DFT results

formula; symmetry; case; functional; remark; result
4H-SiC; P63mc; Ru_C, 4H structure, quasi-cubic C site, q = 0, isotropic average; HSE06 (partly with r2SCAN force constants) + T-matrix and Boltzmann transport; "the same calculation in r2SCAN missed its lab check; from a small supercell, whose images affect the defect strongly; rough, as it relaxed to another structure than r2SCAN's; that move may be an artifact of one k-point"; "lattice thermal conductivity at 300 K (1e17 defects/cm³) 466 W/(m K); lattice thermal conductivity at 300 K (1e18 defects/cm³) 427 W/(m K); lattice thermal conductivity at 300 K (1e19 defects/cm³) 306 W/(m K); lattice thermal conductivity at 300 K (1e20 defects/cm³) 141 W/(m K)"
zinc-blende GaAs; F-43m; Ti_Ga, 1 × 10^20 defects per cm^3, each with charge -1 and 2 unpaired electrons, no phonon scattering by free carriers; PBEsol (partly with r2SCAN force constants) + T-matrix and Boltzmann transport; "the same calculation in r2SCAN missed its lab check on dopants that give free carriers; the defect's scattering is probably a little low; leaves out scattering by the defect's spin or reorientation; from a small supercell, whose images affect the defect strongly; the force constants are rough; sensitive to a small gap between the defect's levels"; lattice thermal conductivity at 300 K (with only the defect's force-constant change) 22.2 W/(m K)
monoclinic Ga2O3; -; Fe_Ga, Ga octahedral site, q=+1, 2 unpaired spins, no phonon scattering by free carriers, average over directions; HSE06 (partly with r2SCAN force constants) + T-matrix and Boltzmann transport; "the same calculation in r2SCAN missed its lab check on dopants that give free carriers; the defect's scattering is probably a little low; leaves out scattering by the defect's spin or reorientation; the change in the bonds probably reaches beyond the atoms calculated"; "lattice thermal conductivity at 300 K (1e17 defects/cm³) 16.2 W/(m K); lattice thermal conductivity at 300 K (1e18 defects/cm³) 16.2 W/(m K); lattice thermal conductivity at 300 K (1e19 defects/cm³) 16.2 W/(m K); lattice thermal conductivity at 300 K (1e20 defects/cm³) 15.5 W/(m K); lattice thermal conductivity at 300 K (1e21 defects/cm³) 11.9 W/(m K)"
bixbyite In2O3; Ia-3; Si_O, defect charge +4, off-center Si resembling an interstitial next to a vacancy, scattering by free carriers excluded, 1e20 defects per cm³; r2SCAN + T-matrix and Boltzmann transport; this method missed its lab check on dopants that give free carriers; lattice thermal conductivity at 300 K (with only the defect's mass change) 13.4 W/(m K)
wurtzite GaN; P63mc; B_N, charge state -1, 1 unpaired electron, free-carrier scattering neglected, defect concentration 1×10²⁰ cm⁻³, directionally averaged; HSE06 (partly with r2SCAN force constants) + T-matrix and Boltzmann transport; "the same calculation in r2SCAN missed its lab check on dopants that give free carriers; the defect's scattering is probably a little low; leaves out scattering by the defect's spin or reorientation; the change in the bonds probably reaches beyond the atoms calculated; from a small supercell, whose images affect the defect strongly"; "lattice thermal conductivity at 300 K (free paths limited by boundaries to 20 nm) 16.6 W/(m K); lattice thermal conductivity at 300 K (free paths limited by boundaries to 100 nm) 35.0 W/(m K); lattice thermal conductivity at 300 K (free paths limited by boundaries to 1000 nm) 57.9 W/(m K)"
monoclinic HfO2; -; Mn_Hf, orientation-averaged, defect charge -2, spin moment 5 μB, neglecting scattering by free electrons and holes; r2SCAN + T-matrix and Boltzmann transport; "this method missed its lab check on dopants that give free carriers; the defect's scattering is probably a little low; leaves out scattering by the defect's spin or reorientation; the host's anharmonic force constants fit less well than usual"; "lattice thermal conductivity at 300 K (1e17 defects/cm³) 13.0 W/(m K); lattice thermal conductivity at 300 K (1e18 defects/cm³) 13.0 W/(m K); lattice thermal conductivity at 300 K (1e19 defects/cm³) 12.8 W/(m K); lattice thermal conductivity at 300 K (1e20 defects/cm³) 11.4 W/(m K); lattice thermal conductivity at 300 K (1e21 defects/cm³) 6.73 W/(m K)"
zinc-blende ZnSe; F-43m; Ge_Zn, neutral charge state; PBEsol (partly with r2SCAN force constants) + T-matrix and Boltzmann transport; "the same calculation in r2SCAN missed its lab check; from a small supercell, whose images affect the defect strongly"; "lattice thermal conductivity at 300 K (1e17 defects/cm³) 18.1 W/(m K); lattice thermal conductivity at 300 K (1e18 defects/cm³) 17.4 W/(m K); lattice thermal conductivity at 300 K (1e19 defects/cm³) 14.8 W/(m K); lattice thermal conductivity at 300 K (1e20 defects/cm³) 9.85 W/(m K); lattice thermal conductivity at 300 K (1e21 defects/cm³) 4.74 W/(m K)"
cubic ZnTe; F-43m; Mg_Zn, neutral, defect concentration 1 × 10²⁰ cm⁻³; PBEsol (partly with r2SCAN force constants) + T-matrix and Boltzmann transport; "the same calculation in r2SCAN missed its lab check; the change in the bonds probably reaches beyond the atoms calculated"; "lattice thermal conductivity at 300 K (free paths limited by boundaries to 20 nm) 2.73 W/(m K); lattice thermal conductivity at 300 K (free paths limited by boundaries to 100 nm) 5.71 W/(m K); lattice thermal conductivity at 300 K (free paths limited by boundaries to 1000 nm) 11.6 W/(m K)"
zinc-blende AlP; F-43m; interstitial H, charge -1, no free-carrier scattering; HSE06 (partly with r2SCAN force constants) + T-matrix and Boltzmann transport; "the same calculation in r2SCAN missed its lab check on dopants that give free carriers; the defect's scattering is probably a little low; rough, as an atom is too loosely held to be harmonic"; "lattice thermal conductivity at 300 K (1e17 defects/cm³) 105 W/(m K); lattice thermal conductivity at 300 K (1e18 defects/cm³) 100 W/(m K); lattice thermal conductivity at 300 K (1e19 defects/cm³) 82.4 W/(m K); lattice thermal conductivity at 300 K (1e20 defects/cm³) 45.2 W/(m K); lattice thermal conductivity at 300 K (1e21 defects/cm³) 15.2 W/(m K)"
rhombohedral ZnInGaO4; R3m; B_In, charge state +3, 1 unpaired e⁻, B relaxed off-site, ordered model, free-carrier scattering excluded, averaged over directions; PBEsol (partly with r2SCAN force constants) + T-matrix and Boltzmann transport; "the same calculation in r2SCAN missed its lab check on dopants that give free carriers; the defect's scattering is probably a little low; leaves out scattering by the defect's spin or reorientation; the real, disordered material conducts heat much less well"; "lattice thermal conductivity at 300 K (1e17 defects/cm³) 22.7 W/(m K); lattice thermal conductivity at 300 K (1e18 defects/cm³) 22.5 W/(m K); lattice thermal conductivity at 300 K (1e19 defects/cm³) 20.8 W/(m K); lattice thermal conductivity at 300 K (1e20 defects/cm³) 14.0 W/(m K); lattice thermal conductivity at 300 K (1e21 defects/cm³) 6.08 W/(m K)"
ZB InAs; -; Sn_As, 1 × 10^20 defects per cm^3, each with charge +1 and 2 unpaired electrons, no phonon scattering by free carriers; HSE06 (partly with r2SCAN force constants) + T-matrix and Boltzmann transport; "the same calculation in r2SCAN missed its lab check on dopants that give free carriers; the defect's scattering is probably a little low; leaves out scattering by the defect's spin or reorientation; rough, as its electronic state depends on the k-points"; "lattice thermal conductivity at 300 K (free paths limited by boundaries to 20 nm) 2.45 W/(m K); lattice thermal conductivity at 300 K (free paths limited by boundaries to 100 nm) 4.46 W/(m K); lattice thermal conductivity at 300 K (free paths limited by boundaries to 1000 nm) 7.91 W/(m K)"
rutile SnO2; P42/mnm; S on O's site, neutral, 1e20 defects/cm³; HSE06 (partly with r2SCAN force constants) + T-matrix and Boltzmann transport; the same calculation in r2SCAN missed its lab check; "lattice thermal conductivity at 300 K (perpendicular to c) 31.5 W/(m K); lattice thermal conductivity at 300 K (along c) 47.4 W/(m K)"
cubic BAs; -; Ti_i, 1 × 10^20 defects per cm^3, each with charge +1 and 3 unpaired electrons, no phonon scattering by free carriers; r2SCAN + T-matrix and Boltzmann transport; "this method missed its lab check on dopants that give free carriers; leaves out scattering by the defect's spin or reorientation"; "lattice thermal conductivity at 300 K (free paths limited by boundaries to 20 nm) 15.2 W/(m K); lattice thermal conductivity at 300 K (free paths limited by boundaries to 100 nm) 33.7 W/(m K); lattice thermal conductivity at 300 K (free paths limited by boundaries to 1000 nm) 64.8 W/(m K)"
cubic C; Fd-3m; Ir_C, q = -1, without phonon-carrier scattering; r2SCAN + T-matrix and Boltzmann transport; "this method missed its lab check on dopants that give free carriers; rough, as it's largely extrapolated to long waves"; lattice thermal conductivity at 300 K (1e21 defects/cm³) 68.5 W/(m K)
diamond cubic Si; Fd-3m; Ba on Si's site, charge +1, 1 unpaired electron, Ba relaxed off the site, no free-carrier scattering; HSE06 (partly with r2SCAN force constants) + T-matrix and Boltzmann transport; "the same calculation in r2SCAN missed its lab check on dopants that give free carriers; leaves out scattering by the defect's spin or reorientation; rough, as it's largely extrapolated to long waves; from a small supercell, whose images affect the defect strongly; rough, as an atom is too loosely held to be harmonic"; lattice thermal conductivity at 300 K (1e21 defects/cm³) 8.28 W/(m K)
zinc-blende GaSb; F-43m; vacancy on Sb's site, charge +3, no free-carrier scattering; r2SCAN + T-matrix and Boltzmann transport; "this method missed its lab check on dopants that give free carriers; the defect's scattering is probably a little low; a lower structure may have been missed; this charge state may not be the stable one"; "lattice thermal conductivity at 300 K (1e17 defects/cm³) 36.0 W/(m K); lattice thermal conductivity at 300 K (1e18 defects/cm³) 33.6 W/(m K); lattice thermal conductivity at 300 K (1e19 defects/cm³) 23.0 W/(m K); lattice thermal conductivity at 300 K (1e20 defects/cm³) 9.41 W/(m K); lattice thermal conductivity at 300 K (1e21 defects/cm³) 2.79 W/(m K)"
β-Si3N4; P63/m; Rh_Si, q = +1, without phonon-carrier scattering, orientational average; HSE06 (partly with r2SCAN force constants) + T-matrix and Boltzmann transport; "the same calculation in r2SCAN missed its lab check on dopants that give free carriers; the defect's scattering is probably a little low; may not be converged in the phonon mesh; rough, as it's largely extrapolated to long waves; this method makes the pure crystal's conductivity far too high"; lattice thermal conductivity at 300 K (1e21 defects/cm³) 21.0 W/(m K)
wurtzite InN; P63mc; La on In's site, neutral, 1e20 defects/cm³, averaged over directions; r2SCAN + T-matrix and Boltzmann transport; this method missed its lab check; "lattice thermal conductivity at 300 K (free paths limited by boundaries to 20 nm) 10.8 W/(m K); lattice thermal conductivity at 300 K (free paths limited by boundaries to 100 nm) 25.4 W/(m K); lattice thermal conductivity at 300 K (free paths limited by boundaries to 1000 nm) 47.0 W/(m K)"
alpha-Al2O3; R-3c; Hf on Al's site, charge -1, no free-carrier scattering, 1e20 defects/cm³; HSE06 (partly with r2SCAN force constants) + T-matrix and Boltzmann transport; "the same calculation in r2SCAN missed its lab check on dopants that give free carriers; the defect's scattering is probably a little low; may not be converged in the phonon mesh"; "lattice thermal conductivity at 300 K (perpendicular to c) 22.3 W/(m K); lattice thermal conductivity at 300 K (along c) 23.0 W/(m K)"
c-BP; -; Cl_i, 1×10²⁰ cm⁻³ of defects in the +1 charge state, neglecting phonon-carrier scattering; r2SCAN + T-matrix and Boltzmann transport; this method missed its lab check on dopants that give free carriers; lattice thermal conductivity at 300 K (with only the defect's force-constant change, as if it had no mass) 240 W/(m K)
zinc-blende GeSi; -; S_Ge, ordered cell, neutral defect density 1e20 cm⁻³; PBEsol (partly with r2SCAN force constants) + T-matrix and Boltzmann transport; "the same calculation in r2SCAN missed its lab check; rough, as its electronic state depends on the k-points; the real, disordered material conducts heat much less well; the force constants are rough"; "lattice thermal conductivity at 300 K (with only the defect's mass change) 84.5 W/(m K); lattice thermal conductivity at 300 K (with only the defect's force-constant change) 25.1 W/(m K)"
zinc-blende AlSb; -; Mn_Al, 1 × 10^20 defects per cm^3, each with charge -1 and 5 unpaired electrons, no phonon scattering by free carriers; PBEsol (partly with r2SCAN force constants) + T-matrix and Boltzmann transport; "the same calculation in r2SCAN missed its lab check on dopants that give free carriers; the defect's scattering is probably a little low; leaves out scattering by the defect's spin or reorientation"; lattice thermal conductivity at 300 K (with only the defect's force-constant change) 25.6 W/(m K)
tetragonal GeO2; -; W_Ge, defect charge +2, conc. 1E20 cm-3, w/o free-carrier scattering, directional avg.; r2SCAN + T-matrix and Boltzmann transport; "this method missed its lab check on dopants that give free carriers; the defect's scattering is probably a little low"; "lattice thermal conductivity at 300 K (free paths limited by boundaries to 20 nm) 12.5 W/(m K); lattice thermal conductivity at 300 K (free paths limited by boundaries to 100 nm) 20.2 W/(m K); lattice thermal conductivity at 300 K (free paths limited by boundaries to 1000 nm) 28.6 W/(m K)"
monoclinic ZrO2; P21/c; Fe_i, q = +3, S = 3/2, n_def = 1×10²⁰ cm⁻³, without phonon–carrier scattering, orientational average; r2SCAN + T-matrix and Boltzmann transport; "this method missed its lab check on dopants that give free carriers; the defect's scattering is probably a little low; leaves out scattering by the defect's spin or reorientation; the host's anharmonic force constants fit less well than usual"; "lattice thermal conductivity at 300 K (free paths limited by boundaries to 20 nm) 4.42 W/(m K); lattice thermal conductivity at 300 K (free paths limited by boundaries to 100 nm) 6.21 W/(m K); lattice thermal conductivity at 300 K (free paths limited by boundaries to 1000 nm) 8.04 W/(m K)"